{"compound": "gallium(III) nitride", "system": "substitutional Ge impurity at the N site (Ge_N), charge +1, spin 1, about C3v symmetry, nucleus: Ga with 4 N at 1.96 Å, 3.31 Å from the atom with the most spin", "method": "r2SCAN on HSE06 geometries", "⁶⁹Ga nuclear quadrupole coupling eQV_zz/h [MHz]": 1.06, "Voronoi spin population of the atom [electrons]": -0.003}
{"compound": "InGaZnO4", "space_group": "P2/m", "system": "Mn on Ga's site, Ga and Zn ordered in rows, charge 0, spin 2, about Cs symmetry, nucleus: Ga with 5 O at 1.87 to 2.18 Å, 3.33 Å from the atom with the most spin, mean of 2 alike", "method": "DD-PBE0 on HSE06 geometries", "⁶⁹Ga nuclear quadrupole coupling eQV_zz/h [MHz]": 12.0, "Voronoi spin population of the atom [electrons]": 0.005}
{"compound": "monoclinic gallia", "system": "substitutional Na impurity at the Ga site (Na_Ga), charge -1, spin 1/2, on the Ga site with 6 O at a mean 2.00 Å, about C1 symmetry, nucleus: Ga with 4 O at 1.81 to 1.90 Å, 1.9 Å from the atom with the most spin", "method": "DFT-HSE06", "⁶⁹Ga nuclear quadrupole coupling eQV_zz/h [MHz]": 26.4, "η_Q": 0.43, "Voronoi spin population of the atom [electrons]": -0.005, "s-projected spin magnetization within the atom's PAW sphere [electrons]": -0.005, "atomic p spin population ρ_p (PAW sphere) [electrons]": -0.010, "integrated d spin density inside the atomic PAW sphere [electrons]": 0.006}